When GaAl<sub>2</sub>PSb<sub>2</sub>(0 1 0) (Cm) (10.5 Å thin film) is calculated with HSEsol, the theoretical minimum direct band gap is 1.470 eV.
We ran r2SCAN+D3(BJ) on BiSbSeTe<sub>2</sub> (Cm) and found that its volume per atom is 32 Å^3/atom.
We ran GGA-PBEsol on the (100) surface of PtNi2Ga (I-4m2) (7.5 Å film) and found that its surface energy γ is 2.1 J/m2.
When the Mo<sub>Ti</sub> defect in Zn<sub>2</sub>TiO<sub>4</sub> (P4<sub>3</sub>22) (1 out of 4) is calculated with r²SCAN (remark: doubtful: two programs disagree under PBEsol), the maximum site-projected spin moment is 1.620 μB.
We ran r2SCAN+rVV10 on the Be<sub>Sn</sub> defect in rock-salt SnSe (Fm-3m) (1 out of 27) (remark: doubtful: it includes the strain energy of another functional's geometry) and found that its substitutional energy is 0.5 eV.
When the (100) surface of BaRuZnP (P4/nmm) (5.9 Å film) is calculated with r2SCAN+SOC, the work function is 3.2 eV.
When ordered Rb<sub>0.8</sub>K<sub>0.2</sub>F(0 0 1) (I4/m) (11.1 Å thin film) is calculated with GGA-PBEsol, the surface energy γ is 0.2 J/m2.
When La2Y4Sn3N2 (I-4m2) is calculated with SevenNet-0 (machine-learned potential), the G<sub>VRH</sub> is 18.51 GPa, the Young's modulus E in the Hill approximation is 50.40 GPa, the largest normal-mode wavenumber at the simulation cell's Brillouin-zone center is 446.1 cm-1, the excess enthalpy over a mechanical mixture of I4/mmm La<sub>6</sub>Sn<sub>3</sub>N<sub>2</sub> and I4/mmm Y<sub>6</sub>Sn<sub>3</sub>N<sub>2</sub> is 28.11 meV atom⁻¹, the VRH Poisson's ratio is 0.362 and the v<sub>L</sub> (polycrystal) is 3.856 km/s.
We ran r²SCAN on Ga<sub>2</sub>Al<sub>3</sub>Sb<sub>4</sub>P (Cm) and found that its reciprocal of the direction-averaged inverse hole effective mass is 0.163 m₀ and its excess enthalpy over a mechanical mixture of Cm Ga<sub>2</sub>Al<sub>3</sub>Sb<sub>5</sub> and Cm Ga<sub>2</sub>Al<sub>3</sub>P<sub>5</sub> is 38.64 meV atom⁻¹.
When the Hg<sub>In</sub> defect (5-fold site) in Sr<sub>3</sub>In<sub>7</sub>Ga<sub>4</sub> (P-1) (1 out of 14) is calculated with r2SCAN+SOC, the D(E) averaged from about 0.4 eV below to about 0.4 eV above E<sub>F</sub> is 0.345 states/eV per atom.
We ran r²SCAN on LaPdAuSn<sub>2</sub>(1 0 0) (P4/nmm) (9.2 Å thin film) and found that its D(E) averaged from about 0.2 eV below to about 0.2 eV above E<sub>F</sub> is 0.560 states/eV per atom.
When Fe<sub>2</sub>TlS<sub>2</sub>(1 0 0) (I4/mmm) (3.6 Å thin film) is calculated with GGA-PBEsol, the surface energy γ is 0.9 J/m2.
We ran AM05 on Ti3Rh3Pt3CuPd2 (P-1) and found that its D(E) averaged from about 0.4 eV below to about 0.4 eV above E<sub>F</sub> is 0.544 states/eV per atom.
We ran GGA-PBEsol on Al5As3Sb2 (Imm2) (remark: without LO-TO splitting) and found that its highest optical phonon frequency at Γ is 351 cm-1.
When Na substituting for La in rhombohedral LaGaO3 (R-3c) (1 in 6) is calculated with r²SCAN, the unit-cell parameter a is 5.523 Å, the lattice parameter c is 13.31 Å, the mean dopant–neighbour distance over the 3 closest atoms is 2.505 Å and the relative change in volume per atom is -0.600 %.
We ran r2SCAN+rVV10 on the Co<sub>Cu</sub> (q = 0) defect in NbCo<sub>4</sub>Cu (F-43m) (24-atom simulation cell) and found that its D(E) averaged from about 0.4 eV below to about 0.4 eV above E<sub>F</sub> is 0.993 states/eV per atom, its DOS spin polarization near E<sub>F</sub> is -50.70 %, its total spin moment m<sub>s</sub> of the cell is 23.69 μB and its maximum site-projected spin moment is 1.772 μB.
We ran GGA-PBEsol on IrCu<sub>2</sub>Al<sub>4</sub> (Cmmm) and found that its formation energy per atom is -0.5 eV per atom.
When ordered Mg<sub>0.2</sub>Cd<sub>0.8</sub>Te(11-20) (R3m) (6.9 Å thin film) is calculated with HISS, the ionization potential (IP) is 6.1 eV.
We ran PBEsol+DMFT on a neutral Cu vacancy (4-fold site) in Ti3Cu3S8 (R-3m) (28-atom cell) and found that its largest persistent d-electron local moment in the paramagnet is 0.076 μB and its maximum equal-time d-shell moment is 1.447 μB.
We ran r²SCAN on Ba<sub>5</sub>Ag (P4/mmm) and found that its D(E) averaged from about 0.4 eV below to about 0.4 eV above E<sub>F</sub> is 1.351 states/eV per atom.
We ran GGA-PBEsol on Rb2TeSeS4 (#1) and found that its average distance between each Te atom and its closest neighbour is 2.620 Å.
We ran LDA on the O<sub>i</sub> (q = 0) defect in VNi<sub>2</sub>Zn (P4/mmm) (32-atom simulation cell) and found that its D(E) averaged from about 0.4 eV below to about 0.4 eV above E<sub>F</sub> is 0.759 states/eV per atom.
We ran PET-MAD-S 1.6 (machine-learned potential) on CdBeHg<sub>2</sub>Te<sub>4</sub> (I-42m) and found that its K<sub>0</sub> is 43 GPa.
We ran GGA-PBEsol on the Cr<sub>Mo</sub> defect in CeMo<sub>6</sub>S<sub>8</sub> (R-3) (1 out of 12) and found that its unit-cell parameter a is 8.918 Å, its lattice parameter c is 11.32 Å, its mean dopant–neighbour distance over the 9 closest atoms is 2.489 Å and its relative change in volume per atom is -1.084 %.
When CdZn<sub>4</sub>Se<sub>4</sub>Te(1 0 0) (I-4m2) (4.1 Å thin film) is calculated with GGA-PBEsol, the ionization potential (IP) is 5.4 eV.
We ran mBJ on Ag substituting for Mg (site 1 of 2) in Mg3MoN4 (Pmn21) (1 in 12) and found that its total spin moment m<sub>s</sub> of the cell is 1 μB and its maximum site-projected spin moment is 0.261 μB.
We ran DD-r2SCANH on the K<sub>Sr</sub> defect (8-fold site) in Sr<sub>2</sub>B<sub>2</sub>S<sub>5</sub> (P1) (1 out of 8) and found that its theoretical width of the largest electronic gap close to E<sub>F</sub> is 2.440 eV, its theoretical gap between the highest occupied and lowest unoccupied levels is 2.097 eV, its total spin moment m<sub>s</sub> of the cell is 1 μB and its maximum site-projected spin moment is 0.361 μB.
When a Pb3SSeTe(110) slab (No. 12) (12.4 Å thin film) is calculated with HSE, the theoretical bandgap energy is 1.5 eV.
When CoPt<sub>3</sub>Cu<sub>8</sub>Al<sub>2</sub> (Pm) is calculated with MACE-MPA-0 (machine-learned potential), the volume per atom is 13 Å^3/atom.
When Ga2Al2S2TeSe3 (P1) is calculated with PET-OMAD-S (machine-learned potential), the formation energy per atom is -0.7 eV per atom.
When the N<sub>O</sub> defect in Ra<sub>2</sub>CaPtO<sub>6</sub> (Fm-3m) (1 out of 24) is calculated with r²SCAN, the unit-cell parameter a is 8.473 Å, the mean distance between the dopant and the closest atom is 1.792 Å and the relative change in volume per atom is 0.204 %.
We ran HSE12 on a sheet of NiO2 (R-3m) (1 layer) and found that its CBM effective mass is 0.82 m₀.